Computed values

1. m-HfO₂, Hf-site W neighboring interstitial O, charge +1, spin 1/2, about C1 symmetry, nucleus: O with 3 Hf at 2.03 to 2.17 Å, 2.58 Å from the atom with the most spin: PBEsol on HSE06 geometries (remark: this charge is never the stable one) isotropic hyperfine parameter a for ¹⁷O -5.41 MHz, anisotropic ¹⁷O hyperfine coupling constant b (A∥ = a + 2b) -6.05 MHz, Voronoi spin population of the atom 0.037 electrons
2. corundum (Al₂O₃), Al-site Ge neighboring O-site N, charge +1, spin 1/2, about C1 symmetry, nucleus: O with 3 Al at 1.89 to 2.01 Å and 1 Ge at 1.96 Å, 2.69 Å from the atom with the most spin: DD-PBE0 on HSE06 geometries isotropic hyperfine parameter a for ¹⁷O -3.06 MHz, anisotropic ¹⁷O hyperfine coupling constant b (A∥ = a + 2b) -3.45 MHz, eQV_zz/h at the ¹⁷O nucleus 2.92 MHz, Voronoi spin population of the atom 0.017 electrons
3. MgO (space group Fm-3m), F on O's site next to Sc on Mg's site, charge 0, spin 1, about Cs symmetry, nucleus: O with 6 Mg at 2.10 to 2.14 Å, 3.59 Å from the atom with the most spin, mean of 2 alike: PBEsol on HSE06 geometries (remark: the ground state is unsure; not a gapped ground state in this method) isotropic hyperfine parameter a for ¹⁷O -21.1 MHz, anisotropic ¹⁷O hyperfine coupling constant b (A∥ = a + 2b) -0.78 MHz, eQV_zz/h at the ¹⁷O nucleus 0.36 MHz, Voronoi spin population of the atom 0.019 electrons